{"compound": "underdense amorphous InGaZnO4 of density 5.53 g/cm³", "system": "Ga atom (bonded to 4 O; 3.53 Å from the defect) at an O vacancy (charge 0; the missing O was bonded to 2 In and 1 Ga; nearest metals Ga at 1.8 Å, In at 1.8 Å, In at 2.7 Å, Ga at 2.9 Å and Zn at 3.3 Å)", "method": "HSE06 on r2SCAN geometries", "remark": "such values missed their lab check; a learned potential made the glass", "⁷¹Ga quadrupole coupling C_Q (eQV_zz/h) [MHz]": 22.9}